| Formula | Case | Method | Shortest Si-Si bond distance [Å] | Longest Si-Si bond distance [Å] |
|---|---|---|---|---|
| bare Si(100) in the p(2×2) buckled-dimer reconstruction | surface Si atom (bonded to 3 Si; level with the surface's top heavy atom; one of 4 alike) | r2SCAN+rVV10 | 2.34 | 2.38 |